First-principles data

Compound  Symmetry  System  Functional  Remark  Formation energy per atom [eV atom⁻¹]  experimental value
Ta3SiGe4  P-43m, no. 215  -  PET-MAD-S 1.6 (machine-learned potential)  -  0.87  -
CdVSc  I4mm, no. 107  -  GGA-PBE  doubtful: it includes the strain energy of another functional's geometry  0.16  -
Hf2Nb3N5  R-3m  -  GGA-PBEsol  -  -1.46  -
Ge7S3Se4  R3m  R3m order with 14% unlike pairs  r²SCAN  doubtful: it includes the strain energy of another functional's geometry  -0.16  -
Nb2TaV3C6  P-6, no. 174  -  r²SCAN  doubtful: it includes the strain energy of another functional's geometry  -0.10  -
TaW3Si8  P2/m, no. 10  -  r²SCAN  -  -0.31  -
chalcopyrite GaLiSe2  -  -  GGA-PBEsol  -  -0.88  -
NbP  P-6m2, no. 187  -  GGA-PBEsol  -  -1.09  -
Fe2PtPdNi4  Pmmm  -  GGA-PBEsol  -  -0.10  -
Ga2Ag2SeTe3  Fmm2, no. 42  -  GGA-PBE  doubtful: it includes the strain energy of another functional's geometry  -0.10  -
Cd5PbS3Se3  Cm, no. 8  -  PET-MAD-S 1.6+D3(BJ) (machine-learned potential)  -  -0.73  -
PbCdSeTe  Pmm2  -  PBE+D3(BJ)  -  -0.28  -
Ta2O5  Pmm2, no. 25  -  GGA-PBEsol  doubtful: it includes the strain energy of another functional's geometry  -2.81  Ta2O5 (phase not stated): formation enthalpy -2090.9 kJ/mol, or -3.0958 eV/atom (298 K)
SnCs2Br3I3  Fmm2, no. 42  -  GGA-PBEsol  -  -1.27  -
Ti2ZrHfO8  C222, no. 21  -  GGA-PBE  -  -3.27  -
CaFe2Se4  I41/amd  -  GGA-PBE  -  -0.48  -